First-principles data

## NiCuAl2 (space group Cm), neutral antisite Ni on the Al sublattice (next to 9 Al and 3 Ni), 36-atom cell, from the pure elements
r2SCAN+rVV10 results
formation energy: -0.32 eV

## PtNi5Al6 (space group Pmmm), neutral O interstitial, 24-atom cell, from the pure elements
r2SCAN results
formation energy: -1.29 eV

## CdHg5Te6 (space group P3m1), neutral Hg vacancy (site 1 of 5), 36-atom cell, from the pure elements
r2SCAN results
remark: doubtful
formation energy: 1.65 eV

## Ga2TaSbO8 (space group Cmmm), neutral Ga vacancy, 24-atom cell, from the pure elements
HSE06 results
remark: doubtful: it includes the strain energy of another functional's geometry
formation energy: 10.77 eV